compound; space group; method; result
tetragonal sodium silver chloride (NaAg5Cl8); I-4; r2SCAN+rVV10; "interband imaginary permittivity ε″ at 0.5 eV 12; interband imaginary permittivity ε″ at 0.75 eV 6.2; interband imaginary permittivity ε″ at 1 eV 4.6; interband imaginary permittivity ε″ at 1.25 eV 3.4; interband imaginary permittivity ε″ at 1.5 eV 2.5; interband imaginary permittivity ε″ at 2 eV 0.82"
monoclinic calcium palladium boride (CaPd3B); P2_1/m; DFT-r2SCAN; "partial DOS of Ca 3d states at E_F per eV and Ca atom 0.13; partial DOS of Pd 4d states at E_F per eV and Pd atom 0.13; partial DOS of B 2p states at E_F per eV and B atom 0.33"
orthorhombic La-Cu compound LaCu3; Pmmn; DFT-r2SCAN; "interband imaginary permittivity ε″ at 3 eV 12; interband imaginary permittivity ε″ at 5 eV 5.7"
hexagonal Y-Pd-Sn compound YPd2Sn; P6_3/mmc; DFT-r2SCAN; "unscreened plasma energy of the conduction electrons 5.14 eV; lowest of the three principal unscreened plasma energies 3.71 eV; lowest plasmon energy 2.15 eV; transparency bandwidth above the plasmon resonance 0.00 eV; localized surface plasmon resonance quality factor −ε_1/ε_2 at 633 nm 1.0; solar absorptance at zero transmittance 41 %"